When Ta$_6$AgPd$_3$ (Amm2) is calculated with r²SCAN, the D$_{calc}$ is 14.87 g cm⁻³, the average nearest-neighbor distance ⟨d$_{NN}$⟩ is 2.752 Å, the unit-cell parameter a is 4.662 Å, the b lattice parameter is 4.662 Å and the average Pd-site bond length (14 nearest neighbors) is 2.970 Å.
We ran r²SCAN on Ba$_4$N$_2$FI (R$\bar{3}$m) and found that its D$_{calc}$ is 5.516 g cm⁻³, its average nearest-neighbor distance ⟨d$_{NN}$⟩ is 2.916 Å, its unit-cell parameter a is 4.105 Å, its length of lattice vector c is 44.75 Å and its average I-site bond length (6 nearest neighbors) is 3.639 Å.